Computed values

Ag₂SiSe₃ (space group Cmc2₁) by r2SCAN+rVV10 -> theoretical density 5.50 g/cc, E_hull (compound itself excluded from the hull) 40 meV per atom, cohesive energy E_c 3.50 eV/atom